Calculated properties

PBEsol ΔSCF on r²SCAN+rVV10 geometries predicts that an As atom (in a molecule with no bond to the surface; bonded to 3 C) of intact adsorbed AsEt3 on α-cristobalite SiO2(101) with 4.9 Q³ silanols/nm² (surface concentration Γ = 0.61 nm⁻²) (remark: its lab check passed, but had no case like this; its calibration, in a metal, may not carry over) has an As 3d5/2 binding energy (referenced to the vacuum level of the adsorbate-free surface, calibrated to one measured line) of 47.27 eV.

PBEsol ΔSCF on r²SCAN+rVV10 geometries gives a surface As atom (bonded to 3 Ga, and to Al of the adsorbate; 0.2 Å below the adsorbate-free surface's top heavy atom) beside intact adsorbed AlEt3 on pristine GaAs(110) (surface concentration Γ = 0.74 nm⁻²) (remark: its lab check passed, but had no case like this; partly dissociated, with a bond stretched by over 18%; its calibration, in a metal, may not carry over) an As 3d5/2 binding energy (referenced to the vacuum level of the adsorbate-free surface, calibrated to one measured line) of 45.96 eV.

PBEsol ΔSCF on r²SCAN+rVV10 geometries gives a surface As atom (bonded to Ga, and to O and Ru of the adsorbate; 1.5 Å above the adsorbate-free surface's top heavy atom) beside intact adsorbed RuO4 on pristine In0.5Ga0.5As(110) (surface concentration Γ = 0.69 nm⁻²) (remark: its lab check passed, but had no case like this; the alloy is an ordered stand-in; its calibration, in a metal, may not carry over; a bond of the surface opens; less sure, as electrons probably drifted into a level that the hole pulls down) an As 3d5/2 binding energy (referenced to the vacuum level of the adsorbate-free surface, calibrated to one measured line) of 46.71 eV.